DFT results

PBEsol (partly with r2SCAN force constants) + T-matrix and Boltzmann transport predicts that substitutional Be on the Al site in corundum (Al₂O₃) (1×10²⁰ cm⁻³ defects in the +3 charge state, Be displaced from the lattice site on relaxation, without phonon–carrier scattering) (remark: the same calculation in r2SCAN missed its lab check on dopants that give free carriers; the defect's scattering is probably a little low) has a lattice thermal conductivity at 300 K (perpendicular to c) of 26.6 W/(m K) and a lattice thermal conductivity at 300 K (along c) of 27.2 W/(m K).
LAK on r2SCAN geometries gives an O atom (bonded to 2 In and 1 Ga; 2.89 Å from the defect) at interstitial H (charge -1; as a hydroxyl; nearest metals In at 2.4 Å, In at 2.5 Å, In at 2.6 Å, Ga at 2.9 Å and In at 2.9 Å) in indium gallium oxide (amorphous, 3 In per 1 Ga) (remark: such values missed their lab check; a learned potential made the glass; it may ionize in a larger cell; metals trap two of the electrons, and in HSE06 such forms are almost never as stable as charge +1) a quadrupole coupling C_Q of ¹⁷O of 4.97 MHz.